Computed values

monoclinic zirconium dioxide, sulfur replacing oxygen, on the O site with 3 Zr neighbours at a mean 2.09 Å, net spin 1 μB at charge +1 and 0 μB at charge 0 / HISS (remark: it has rearranged away from the named sites; one charge is never the lowest (negative U); from an extrapolated curve; such barriers missed their lab check, and real ones can be far lower) / classical electron capture barrier at charge +1 from the configuration coordinate diagram 0.90 eV